Simulation summary

Q: What does DFT (r2SCAN) give for Ti at the Σ19 (116)[1-10] symmetric tilt grain boundary in bcc Mo (substituting for Mo 2.7 Å from the boundary plane, one solute atom per 0.61 nm²) (remark: this method missed its lab check)?
A: The impurity segregation energy with respect to the substitutional position in bulk Mo (negative = attractive) is 0.14 eV.